First-principles data

## Sn2TiZrS8 (C2/m), neutral Sn self-interstitial, 24 atoms per supercell, pure elements as reference
LDA results
remark: doubtful: it includes the strain energy of another functional's geometry
E_f: -1.5 eV

## Zn3MgO4 (R3m), neutral Zn-on-Mg antisite defect, 32 atoms per supercell, pure elements as reference
optB88-vdW results
remark: doubtful: it includes the strain energy of another functional's geometry
E_f: 2.4 eV

## WNbS4 (P-6m2), P replacing S (next to 3 W), P doping level: 25%
PBE+D3(BJ) results
average distance from the dopant site to its 3 nearest neighbors: 2.293 Å
volume change per atom: 0.397 %

## rock-salt NbC, Cl replacing C, Cl doping level: 12.5%
LDA results
average DOS within approximately ±0.4 eV of the Fermi level: 0.452 states/eV per atom